Relaxed structures from a DFT study of randomly placed Re atoms on Ti sites in TiSi2 (Fddd); 2.9 per 100 lattice sites, or 9% of the Ti sites

They can include metastable forms, forms that only their symmetry keeps from distorting, and reference structures, such as a clean host or a free molecule. Many lattices were held, and may come from another functional. Learned potentials proposed many of the starting structures, and made any amorphous part.

A periodic cell (6 Re, 140 Si and 64 Ti atoms), relaxed in PBEsol with the lattice free:
210
Lattice="-4.7362 -12.2284 4.2479 4.7384 4.075 12.7429 -11.8407 8.1516 4.2452" pbc="T T T"
Si -1.184 -3.386 2.148
Re -3.564 -2.035 2.131
Si -1.171 -0.691 2.109
Si -3.545 0.704 2.11
Si -4.734 -10.879 4.221
Ti -4.718 -8.154 4.237
Si -4.742 -5.396 4.248
Ti -7.103 -4.055 4.246
Si -4.745 -2.831 4.247
Si -2.37 -1.291 4.23
Ti -4.742 0.027 4.244
Ti -0.01 -0.013 4.226
Si -7.103 1.346 4.244
Si -2.369 1.33 4.238
Si -9.472 2.744 4.247
Si -4.728 2.762 4.247
Ti -7.107 4.095 4.243
Si -9.47 5.413 4.25
Si -2.37 -6.81 4.253
Ti -2.397 -4.07 4.261
Si -7.114 -1.292 4.255
Ti -5.903 -10.201 6.351
Si -3.546 -8.867 6.377
Si -8.275 -8.844 6.369
Si -10.649 -7.455 6.367
Si -5.916 -7.458 6.359
Ti -8.288 -6.104 6.366
Ti -3.548 -6.115 6.38
Si -10.658 -4.785 6.362
Si -5.919 -4.796 6.371
Si -1.18 -4.78 6.373
Si -8.286 -3.388 6.368
Si -3.55 -3.371 6.385
Re -10.661 -2.056 6.384
Re -5.94 -2.035 6.363
Ti -1.21 -2.038 6.367
Si -13.037 -0.697 6.381
Si -8.285 -0.684 6.371
Si -3.562 -0.701 6.351
Si -10.668 0.717 6.374
Si -5.928 0.72 6.381
Si -1.183 0.714 6.362
Ti -13.032 2.032 6.376
Ti -8.3 2.031 6.377
Ti -3.565 2.022 6.368
Ti 1.197 2.047 6.369
Si -10.665 3.368 6.373
Si -5.923 3.385 6.367
Si -1.186 3.356 6.372
Si -8.295 4.788 6.379
Si -3.548 4.774 6.371
Ti -10.665 6.107 6.373
Ti -5.927 6.122 6.364
Si -8.278 7.41 6.365
Si -4.729 -9.494 8.486
Ti -7.092 -8.15 8.491
Ti -2.344 -8.161 8.498
Si -9.462 -6.823 8.497
Si -4.724 -6.835 8.492
Si -11.814 -5.403 8.487
Si -7.099 -5.415 8.505
Si -2.385 -5.377 8.517
Re -14.167 -4.055 8.48
Ti -9.471 -4.063 8.483
Ti -4.734 -4.099 8.507
Ti -0.004 -4.087 8.495
Si -11.827 -2.771 8.51
Si -7.113 -2.794 8.483
Si -2.372 -2.753 8.494
Si -14.192 -1.334 8.498
Si -9.454 -1.283 8.485
Si -4.74 -1.299 8.48
Si -0.001 -1.336 8.483
Ti -11.831 -0.003 8.509
Ti -7.128 -0.012 8.499
Ti -2.39 -0.02 8.476
Si -9.49 1.325 8.513
Si -4.752 1.323 8.507
Si -0.006 1.334 8.488
Si -11.852 2.747 8.498
Si -2.367 2.732 8.496
Si 2.387 2.744 8.509
Si -7.11 2.751 8.501
Ti -9.489 4.071 8.492
Ti -4.741 4.071 8.495
Ti 0.023 4.079 8.483
Si -11.858 5.412 8.506
Si -7.106 5.405 8.498
Si -2.365 5.404 8.489
Si -9.484 6.823 8.492
Si -3.56 -7.464 10.6
Ti -5.898 -6.12 10.616
Re -1.148 -6.129 10.602
Si -8.283 -4.796 10.614
Si -3.566 -4.777 10.641
Si -10.638 -3.364 10.618
Si -5.918 -3.373 10.619
Si -1.187 -3.372 10.618
Si -15.39 -3.332 10.595
Ti -3.564 -2.053 10.612
Ti -13.01 -2.022 10.623
Ti -8.302 -2.042 10.603
Ti 1.175 -2.048 10.612
Si -10.667 -0.746 10.638
Si -5.942 -0.705 10.61
Si -1.193 -0.701 10.605
Si -13.03 0.712 10.62
Si -3.556 0.702 10.615
Si 1.179 0.704 10.617
Si -8.295 0.757 10.644
Ti -5.943 2.025 10.634
Ti -1.178 2.027 10.626
Ti -10.666 2.052 10.624
Si -8.301 3.369 10.613
Si -3.55 3.369 10.62
Si 1.196 3.365 10.617
Si -10.662 4.793 10.617
Si -5.92 4.77 10.625
Si -1.175 4.781 10.612
Ti -8.295 6.114 10.619
Ti -3.547 6.115 10.615
Si -5.923 7.441 10.619
Si -10.672 7.452 10.611
Si -8.281 8.845 10.625
Si -2.363 -6.865 12.717
Si -9.476 -5.423 12.74
Si -4.732 -5.418 12.75
Si 0.012 -5.361 12.732
Ti -11.837 -4.058 12.739
Ti -7.107 -4.073 12.74
Ti -2.36 -4.077 12.744
Si -14.206 -2.763 12.735
Si -4.733 -2.753 12.746
Si -0.004 -2.753 12.74
Si -7.099 -1.347 12.719
Si -2.374 -1.335 12.732
Ti -4.755 -0.003 12.737
Ti -0.001 -0.01 12.737
Si -11.84 1.304 12.726
Si -2.375 1.331 12.74
Si -9.478 2.742 12.746
Si -4.728 2.746 12.745
Si 0.001 2.778 12.749
Ti -2.349 4.063 12.748
Ti 2.39 4.075 12.731
Si -9.475 5.417 12.738
Si -4.733 5.4 12.741
Si 0.015 5.402 12.725
Si -7.101 6.811 12.743
Si -2.361 6.808 12.743
Ti -9.472 8.147 12.737
Ti -4.733 8.147 12.744
Si -9.467 -2.751 12.752
Si -11.855 -1.335 12.762
Re -9.503 0.014 12.76
Si -7.1 1.341 12.764
Si 2.376 1.286 12.759
Ti -7.114 4.063 12.751
Si -7.104 9.466 12.759
Si -1.156 -7.441 14.849
Ti -5.937 -2.025 14.85
Si -8.274 -0.757 14.844
Ti -3.526 -6.111 14.853
Si -5.913 -4.782 14.867
Si -1.183 -4.771 14.861
Si -8.291 -3.373 14.873
Si -3.558 -3.363 14.865
Si 1.185 -3.357 14.857
Ti -10.655 -2.033 14.879
Ti -1.183 -2.029 14.857
Si -13.015 -0.704 14.877
Si -3.557 -0.713 14.857
Si 1.182 -0.714 14.866
Si -10.651 0.733 14.881
Si -5.932 0.708 14.869
Si -1.203 0.704 14.855
Ti -8.295 2.037 14.879
Ti -3.546 2.036 14.879
Si -10.632 3.377 14.861
Si -5.903 3.375 14.874
Si -1.18 3.374 14.875
Si -8.282 4.801 14.872
Si -3.546 4.794 14.861
Ti -5.913 6.116 14.868
Ti -1.165 6.106 14.868
Si -8.287 7.446 14.869
Si -3.543 7.443 14.863
Si -5.912 8.86 14.868
Ti -8.273 10.206 14.888
Si -2.363 -5.396 16.985
Ti -4.729 -4.079 16.992
Si -7.096 -2.764 16.98
Si -2.365 -2.74 16.981
Si -9.463 -1.344 16.994
Si -4.738 -1.334 16.97
Ti -11.818 -0.01 16.992
Ti -7.107 -0.003 16.984
Si -9.465 1.332 16.989
Si -4.725 1.293 17.001
Si -7.102 2.792 17.006
Ti -9.466 4.06 16.991
Ti -4.723 4.074 17.001
Si -7.096 5.412 16.99
Si -9.476 6.82 16.981
Ti -7.111 8.165 17.005
Si -7.118 10.878 17.006
Ti -8.28 -2.033 19.112
Si -10.661 -0.758 19.137
Si -8.279 0.733 19.099
Ti -10.631 2.043 19.104

A periodic cell (6 Re, 140 Si and 64 Ti atoms), relaxed in PBEsol with the lattice free:
210
Lattice="-11.8416 -4.076 -0.003 2.3731 -12.2357 8.4957 -2.3654 8.1529 12.7352" pbc="T T T"
Ti -10.653 -6.121 2.125
Si -8.3 -4.794 2.123
Si -10.664 -3.364 2.124
Si -5.911 -3.38 2.117
Si -1.16 -3.333 2.118
Ti -8.289 -2.042 2.118
Ti -3.54 -2.045 2.114
Si -5.92 -0.7 2.114
Si -1.184 -0.707 2.115
Si -9.47 -5.405 4.25
Si 0.005 -5.422 4.246
Ti -11.84 -4.101 4.244
Ti -7.093 -4.089 4.249
Re -2.33 -4.069 4.25
Si -9.463 -2.746 4.238
Si -4.748 -2.729 4.225
Si -0.001 -2.742 4.244
Si -11.836 -1.339 4.24
Si -7.105 -1.332 4.24
Si -2.372 -1.325 4.239
Ti -4.732 -0.011 4.243
Si -2.374 1.337 4.242
Re -9.504 -8.16 4.256
Ti -4.738 -8.142 4.255
Si -7.091 -6.815 4.276
Si -2.376 -6.842 4.254
Si -4.738 -5.411 4.269
Si -8.287 -8.897 6.35
Si -3.551 -3.338 6.343
Si -8.294 -11.531 6.365
Ti -10.674 -10.205 6.353
Ti -5.936 -10.185 6.353
Si -3.569 -8.864 6.378
Si 1.184 -8.874 6.362
Si -5.925 -7.455 6.39
Si -10.667 -7.364 6.375
Si -1.187 -7.442 6.374
Ti -8.308 -6.127 6.38
Ti -3.536 -6.107 6.381
Si -1.177 -4.871 6.376
Si -10.651 -4.792 6.366
Si -5.914 -4.773 6.379
Si -8.277 -3.375 6.366
Ti -10.655 -2.043 6.361
Ti -5.905 -2.05 6.356
Ti -1.167 -2.027 6.355
Si -8.279 -0.703 6.363
Si -3.546 -0.697 6.37
Si -5.926 0.7 6.369
Si -1.181 0.717 6.352
Si -10.65 0.752 6.372
Ti -3.542 2.045 6.376
Si -1.195 3.331 6.38
Si -9.47 -14.972 8.494
Si -7.107 -13.564 8.496
Si -2.363 -13.575 8.488
Ti -9.489 -12.225 8.484
Ti -4.74 -12.242 8.491
Ti 0.009 -12.229 8.496
Si -7.107 -10.907 8.487
Si -2.366 -10.897 8.496
Si -9.484 -9.497 8.468
Si -4.754 -9.492 8.494
Si -0.007 -9.5 8.49
Ti -7.13 -8.149 8.488
Ti -2.371 -8.148 8.496
Si -9.459 -6.81 8.507
Si -4.742 -6.831 8.503
Si -0.004 -6.834 8.495
Si -11.84 -5.418 8.49
Si -7.095 -5.401 8.497
Si -2.386 -5.418 8.507
Ti -9.475 -4.076 8.485
Ti -4.715 -4.08 8.484
Re -0.002 -4.076 8.483
Si -11.836 -2.732 8.483
Si -7.095 -2.743 8.488
Si -2.362 -2.734 8.473
Si -9.458 -1.344 8.474
Si -4.733 -1.32 8.485
Re -11.831 -0.018 8.475
Ti -7.124 0.009 8.508
Ti -2.346 0.002 8.489
Si -9.461 1.309 8.515
Si -4.741 1.323 8.49
Si -7.097 2.744 8.487
Si -2.382 2.719 8.506
Ti -4.72 4.072 8.495
Si -8.285 -12.931 10.605
Si -5.926 -11.529 10.62
Si -1.19 -11.529 10.611
Ti -8.309 -10.183 10.597
Ti -3.557 -10.197 10.616
Ti 1.184 -10.197 10.615
Si -10.655 -8.896 10.6
Si -5.925 -8.858 10.607
Si -1.19 -8.864 10.624
Si -8.294 -7.453 10.624
Si -3.553 -7.453 10.622
Si 1.171 -7.444 10.621
Ti -10.661 -6.102 10.617
Ti -5.924 -6.114 10.617
Ti -1.185 -6.12 10.615
Si -8.287 -4.772 10.611
Si -3.55 -4.786 10.623
Si -10.653 -3.363 10.615
Si -5.924 -3.368 10.607
Si -1.195 -3.332 10.606
Ti -8.296 -2.019 10.607
Ti -3.542 -2.043 10.603
Si -10.636 -0.747 10.596
Si -5.902 -0.714 10.609
Si -1.177 -0.717 10.619
Si -13.026 0.726 10.585
Si -8.281 0.702 10.641
Si -3.549 0.698 10.609
Ti -5.921 2.036 10.619
Ti -1.167 2.029 10.614
Re -10.651 2.052 10.626
Si -8.267 3.385 10.605
Si -3.542 3.368 10.623
Si -5.914 4.784 10.609
Ti -3.517 6.097 10.6
Ti -7.109 -12.255 12.745
Si -9.48 -10.906 12.729
Si -4.741 -10.903 12.747
Si -7.106 -9.493 12.732
Si -2.369 -9.501 12.742
Ti -9.481 -8.155 12.731
Ti -4.738 -8.158 12.737
Ti 0.006 -8.16 12.748
Si -7.102 -6.834 12.738
Si -2.367 -6.825 12.745
Si -9.463 -5.417 12.736
Si -4.736 -5.413 12.739
Si -0.014 -5.41 12.74
Ti -11.83 -4.074 12.735
Ti -7.09 -4.083 12.736
Ti -2.369 -4.075 12.744
Si -9.454 -2.754 12.727
Si -4.714 -2.787 12.744
Si 0.01 -2.746 12.74
Si -11.826 -1.319 12.734
Si -7.112 -1.3 12.746
Si -2.371 -1.338 12.731
Ti -4.739 0.001 12.736
Si -11.839 1.275 12.732
Si -7.1 1.326 12.749
Si -2.364 1.327 12.73
Si -4.716 2.745 12.74
Si -9.452 2.782 12.737
Ti -11.833 4.074 12.739
Ti -7.099 4.064 12.735
Ti -2.334 4.078 12.728
Si -9.469 5.402 12.738
Si -4.734 5.409 12.722
Si -2.361 6.823 12.737
Ti -9.475 -0.015 12.756
Si -8.292 -3.388 14.842
Si -3.538 -0.699 14.845
Ti -10.641 -10.192 14.859
Ti -5.939 -10.196 14.879
Si -8.278 -8.869 14.851
Si -3.547 -8.858 14.865
Si -5.911 -7.46 14.861
Si -1.178 -7.454 14.858
Si -10.654 -7.443 14.858
Ti -8.273 -6.11 14.855
Ti -3.547 -6.108 14.87
Si -10.652 -4.797 14.852
Si -5.908 -4.78 14.863
Si -1.175 -4.786 14.865
Si -3.53 -3.382 14.87
Ti -10.646 -2.043 14.854
Re -5.917 -2.042 14.853
Ti -1.187 -2.032 14.857
Si -13.032 -0.753 14.862
Si -8.292 -0.696 14.874
Si -5.909 0.714 14.865
Si -1.171 0.711 14.85
Si -10.638 0.75 14.886
Ti -8.281 2.022 14.887
Ti -3.544 2.032 14.868
Si -5.92 3.34 14.877
Si -9.464 -9.449 17.001
Ti -7.1 -8.153 16.987
Si -9.459 -6.819 16.972
Si -4.721 -6.827 16.987
Si 0.009 -6.821 16.967
Si -11.833 -5.432 16.978
Si -7.091 -5.401 16.985
Si -2.357 -5.42 16.994
Ti -9.463 -4.069 16.966
Ti -4.729 -4.074 16.986
Ti 0.029 -4.102 16.994
Si -11.833 -2.757 16.974
Si -7.107 -2.786 16.971
Si -2.358 -2.744 16.985
Si -9.455 -1.351 16.967
Si -4.73 -1.303 16.971
Ti -2.375 0.006 16.972
Si -10.65 -8.857 19.124
Si -8.28 -7.448 19.112
Ti -10.644 -6.128 19.106
Ti -5.917 -6.132 19.102
Si -8.284 -4.776 19.096
Si -3.534 -4.794 19.11
Si -5.913 -3.378 19.105
Si -1.178 -3.38 19.106
Ti -3.554 -2.046 19.098

A periodic cell (6 Re, 140 Si and 64 Ti atoms), relaxed in PBEsol with the lattice free:
210
Lattice="-11.8396 -0.0029 -4.2449 -2.3727 -12.2389 8.4948 -2.368 8.1575 12.7409" pbc="T T T"
Ti -10.664 -2.05 -2.124
Si -8.285 -0.724 -2.124
Si -10.652 0.702 -2.124
Si -11.834 -5.375 -0.016
Ti -9.485 -4.094 -0.006
Si -11.847 -2.752 0.011
Si -7.103 -2.756 0
Si -9.47 -1.359 0.002
Si -4.737 -1.343 0.003
Ti -11.836 -0.001 0.006
Ti -7.114 0.005 -0.005
Ti -2.367 0.002 -0.002
Si -9.476 1.318 0.008
Si -13.02 -7.447 2.122
Ti -10.662 -6.131 2.121
Si -13.037 -4.785 2.118
Si -8.294 -4.799 2.119
Si -10.663 -3.37 2.121
Si -5.924 -3.384 2.123
Ti -13.031 -2.044 2.126
Ti -8.289 -2.049 2.129
Ti -3.547 -2.046 2.128
Si -10.662 -0.718 2.133
Si -5.922 -0.701 2.121
Si -1.188 -0.681 2.127
Si -13.022 0.696 2.138
Si -8.293 0.706 2.134
Si -3.553 0.699 2.122
Ti -10.652 2.037 2.133
Ti -5.927 2.056 2.106
Si -13.016 3.372 2.133
Si -11.855 -6.827 4.242
Si -9.475 -5.411 4.249
Ti -11.846 -4.097 4.246
Ti -2.37 -4.083 4.243
Si -11.846 -1.343 4.247
Ti -4.74 0.007 4.243
Si -7.105 1.337 4.242
Si -4.734 2.746 4.245
Ti -11.829 4.073 4.237
Si -11.845 -9.5 4.259
Re -9.484 -8.163 4.253
Si -7.097 -6.813 4.264
Si -4.736 -5.401 4.253
Ti -7.112 -4.085 4.252
Si -9.48 -2.745 4.252
Si -4.745 -2.738 4.25
Si -7.111 -1.333 4.252
Si -2.373 -1.33 4.251
Ti -9.481 -0.008 4.257
Si -11.851 1.322 4.267
Si -2.368 1.327 4.251
Si -9.48 2.743 4.253
Si -8.29 -8.912 6.35
Si -8.29 -11.538 6.368
Ti -10.663 -10.221 6.371
Ti -5.932 -10.183 6.358
Si -13.032 -8.908 6.39
Si -3.564 -8.872 6.377
Si -10.663 -7.373 6.369
Si -5.934 -7.446 6.377
Ti -13.025 -6.134 6.361
Ti -8.307 -6.14 6.385
Ti -3.563 -6.111 6.37
Si -10.66 -4.801 6.375
Si -5.921 -4.777 6.378
Si -13.035 -3.376 6.364
Si -8.293 -3.371 6.382
Si -3.558 -3.358 6.369
Ti -10.671 -2.057 6.379
Ti -5.925 -2.039 6.374
Si -13.034 -0.71 6.373
Si -8.295 -0.708 6.379
Si -3.552 -0.696 6.366
Si -10.666 0.697 6.386
Si -5.929 0.707 6.366
Ti -13.049 2.032 6.398
Ti -8.291 2.035 6.373
Ti -3.547 2.047 6.37
Si -10.66 3.37 6.371
Si -5.919 3.372 6.362
Si -13.011 4.784 6.364
Si -8.277 4.783 6.367
Si -7.107 -10.92 8.485
Si -2.368 -10.906 8.502
Si -14.222 -9.516 8.517
Si -9.48 -9.507 8.476
Si -4.751 -9.487 8.494
Re -11.833 -8.172 8.487
Ti -7.121 -8.156 8.486
Ti -2.369 -8.144 8.504
Si -4.731 -6.865 8.503
Si -14.22 -6.814 8.483
Si -9.463 -6.823 8.502
Si -11.852 -5.415 8.491
Si -7.115 -5.366 8.51
Si -2.385 -5.409 8.486
Ti -14.239 -4.079 8.489
Ti -9.473 -4.103 8.509
Ti -4.746 -4.082 8.493
Si -7.111 -2.759 8.493
Si -11.847 -2.748 8.506
Si -2.374 -2.748 8.488
Si -14.221 -1.351 8.475
Si -9.481 -1.346 8.508
Si -4.726 -1.324 8.484
Ti -11.873 -0.004 8.516
Ti -7.104 0.002 8.501
Ti -2.379 -0.007 8.503
Si -14.2 1.314 8.527
Si -9.478 1.332 8.498
Si -4.75 1.333 8.487
Si -11.836 2.74 8.493
Si -7.106 2.748 8.495
Si -2.361 2.75 8.5
Ti -14.209 4.084 8.493
Ti -9.474 4.077 8.494
Ti -4.733 4.09 8.486
Si -11.834 5.419 8.491
Si -7.103 5.421 8.483
Si -2.351 5.407 8.495
Si -14.204 6.833 8.493
Si -9.461 6.812 8.494
Ti -3.548 -10.18 10.628
Si -10.657 -8.913 10.609
Si -5.925 -8.853 10.615
Si -8.306 -7.464 10.604
Si -3.538 -7.463 10.623
Si -13.031 -7.415 10.603
Ti -10.655 -6.117 10.615
Re -5.924 -6.119 10.62
Si -13.021 -4.793 10.617
Si -8.305 -4.772 10.634
Si -3.544 -4.779 10.597
Si -10.666 -3.362 10.617
Si -5.925 -3.353 10.613
Ti -13.062 -2.023 10.615
Ti -8.264 -2.044 10.642
Ti -3.577 -2.047 10.618
Si -10.649 -0.71 10.623
Si -5.927 -0.747 10.626
Si -13.02 0.698 10.644
Si -8.291 0.702 10.62
Si -3.546 0.757 10.628
Ti -10.669 2.03 10.628
Ti -5.914 2.034 10.623
Si -13.008 3.387 10.606
Si -8.288 3.373 10.616
Si -3.55 3.372 10.612
Si -10.651 4.783 10.621
Si -5.923 4.793 10.613
Ti -8.283 6.116 10.618
Ti -3.542 6.116 10.616
Si -5.916 7.452 10.614
Ti -4.729 -8.157 12.739
Ti -9.466 -8.147 12.721
Si -7.115 -6.876 12.728
Si -11.834 -6.836 12.736
Si -14.208 -5.417 12.74
Si -9.468 -5.424 12.746
Si -4.732 -5.374 12.725
Ti -11.831 -4.085 12.739
Ti -7.092 -4.087 12.743
Si -9.47 -2.752 12.735
Si -11.838 -1.345 12.742
Ti -14.232 -0.008 12.738
Re -4.741 0.006 12.72
Si -7.111 1.338 12.728
Ti -7.085 4.055 12.744
Si -4.734 5.415 12.734
Si -14.208 -2.76 12.754
Si -4.741 -2.804 12.759
Si -7.112 -1.312 12.768
Ti -9.454 -0.021 12.761
Si -11.851 1.329 12.755
Si -9.473 2.741 12.752
Si -4.737 2.783 12.757
Si -3.558 -0.731 14.845
Si -5.924 0.726 14.847
Si -5.91 -7.464 14.86
Ti -13.017 -6.115 14.862
Ti -8.27 -6.107 14.856
Ti -3.548 -6.124 14.851
Si -15.388 -4.784 14.874
Si -10.654 -4.799 14.867
Si -5.921 -4.797 14.872
Si -13.012 -3.374 14.862
Si -8.304 -3.393 14.853
Si -3.546 -3.385 14.877
Re -5.917 -2.061 14.873
Ti -15.385 -2.039 14.872
Ti -10.644 -2.04 14.86
Si -13.032 -0.757 14.873
Si -8.3 -0.696 14.884
Si -10.65 0.744 14.882
Ti -8.27 2.007 14.872
Re -3.564 2.055 14.877
Si -5.933 3.381 14.879
Si -3.554 4.788 14.862
Si -7.101 -5.405 17.001
Ti -14.196 -4.069 16.992
Ti -9.462 -4.064 16.977
Ti -4.738 -4.075 16.992
Si -11.834 -2.753 16.982
Si -7.11 -2.79 16.979
Si -9.455 -1.351 16.978
Si -4.729 -1.28 16.982
Ti -7.094 0.007 16.981
Si -4.752 1.279 16.979
Si -5.914 -3.367 19.115
